Calculated properties

- freestanding Hf0.5Zr0.5O2 membrane with (112) faces and 8 cation layers, derived from the tetragonal P42/nmc polymorph, 3.6 × 3.6 × 5.2 Å cell setting, Hf/Zr ordered in alternate layers, substitutional NH on 1 O site(s) per 37 Å² of each surface: HSE06 on r2SCAN+rVV10 geometries (remark: not checked against measurements; it may have no barrier to the lower form; sensitive to the arrangement of H; only metastable) size of the vacuum-level shift from one face to the other 0.00 eV